Calculated properties

formula, space group, system, theory, remark, result
Cd(OH)Cl, P63mc, "(10-10) surface, against: Si", "HSE06, as a correction to r²SCAN+rVV10", -, ionisation energy by HSE06 8.38 eV; electron affinity by HSE06 4.32 eV
TlIn16Se7S16 (201) surface, Pmm2, -, DFT (r2SCAN), may be polar, surface energy 0.41 J/m²
Ba2HfZrN4, Pmma, (001) surface, RPBE, "on (001), C next to Ba, H to Ba and N", barrier to splitting gaseous CH4 in RPBE 0.66 eV; transition-state energy for splitting CH4 in RPBE 0.66 eV
MgAl2S4, R-3m, -, rev-vdW-DF2, -, energy of formation -1.26 eV per atom
Ni8CrGe7Te8O48, C2, -, r²SCAN+U, the magnetic order is undecided, largest atomic moment 1.75 μB; lead of parallel spins over the best other order -7 meV per magnetic atom
Li2Hf4Te9, P321, -, r²SCAN+rVV10, -, net moment 0.00 μB per atom
LaNi2SbP (100) surface, P4/nmm, spin-paired calculation, DFT (r2SCAN), -, work function 3.90 eV
thortveitite-type In2Ge2O7, -, -, r²SCAN+rVV10, -, density 5.69 g/cm³; energy above competing phases 41 meV/atom; cohesive energy 4.88 eV/atom
Ca6VMo5O24, P-1, -, r²SCAN+U, -, calculated band gap 0.85 eV
TlInSb2, I-42d, -, r²SCAN+rVV10, -, mean surface energy of the equilibrium shape 0.48 J/m²; share of the equilibrium shape on its main form of face 40 %; flatness of the equilibrium shape 1; elongation of the equilibrium shape 1.08; sphericity of the equilibrium shape 0.95; formation energy of a 5 nm particle 0.101 eV per atom
CaGe2S5, Cmce, -, DFT (r2SCAN), -, shear modulus 14 GPa; Young's modulus 36 GPa
Nb4Al (111) surface, Fmmm, -, DFT (r2SCAN), -, work function 3.81 eV
Cs24Sn7Sb2Te23, P1, -, HSEsol, -, volume 45.8 Å³ per atom
TaSb3O10, P1, -, DFT (r2SCAN), -, net moment 0.00 μB per atom
Li2CaLuMgGaN4, P2_1/m, -, DFT (r2SCAN), -, volume 11.6 Å³ per atom
Pd13S4, P-42m, -, DFT (r2SCAN), -, volume 17.3 Å³ per atom
Y12Ga3O5, Ia-3d, (110) surface, DFT (r2SCAN), -, work function 2.94 eV
V2ZnN, P6_3/mmc, -, DFT (r2SCAN), -, volume 11.6 Å³ per atom
CsCuHfSe3, Cmcm, -, r²SCAN+rVV10, -, volume 26.0 Å³ per atom
Ni6Cr2O9, P-31m, -, hybrid DFT (HSE06), -, calculated band gap 4.54 eV
Ti3NbN4, Pm-3m, -, DFT (r2SCAN), -, energy of formation -1.74 eV per atom
LaCu3Ti4O12, Immm, -, hybrid DFT (HSE06), -, calculated least direct gap 0.80 eV; density 5.71 g/cm³; energy above competing phases 55 meV/atom
Sc3CO2, Immm, -, DFT (r2SCAN), -, shear modulus 137 GPa; Young's modulus 329 GPa
ZnSnF6, R-3, -, hybrid DFT (HSE06), -, calculated band gap 6.36 eV
AgSc23Se24S24, P1, -, DFT (r2SCAN), -, energy of formation -1.61 eV per atom
NiSi2B29As31, Cm, -, DFT (r2SCAN), -, volume 14.0 Å³ per atom
Ta6AlBi, P4mm, -, DFT (PBEsol), -, density 14.30 g/cm³; energy above competing phases 50 meV/atom; states at Fermi level 0.66 per eV per atom
HfNi4Ag, F-43m, C in an interstitial position, DFT (r2SCAN), -, binding energy of one added C atom -2.21 eV; volume that one added C atom takes up 10.1 Å³; change of the cell's net moment with one C atom added 0.00 μB
Pt2ZrAl, P63/mmc, -, DFT (r2SCAN), -, net moment 0.00 μB per atom
NdMg2SbO6, R-3, -, DFT (r2SCAN), 4f moments left out, net moment 0.00 μB per atom
LaReO4(CO3), Iba2, -, r²SCAN+rVV10, -, volume 16.1 Å³ per atom
ScAlTiO5, Pnma, -, hybrid DFT (HSE06), -, energy of formation -3.33 eV per atom